First-principles data

We ran r2SCAN+rVV10 on KUBr6 (Cc) and found that its occupied Br 4p band centre relative to the VBM is -1.69 eV.
We ran r2SCAN+rVV10 on Ca5 Pb1 Te6 (C2/m) and found that its occupied Te 5p band centre relative to the VBM is -1.48 eV.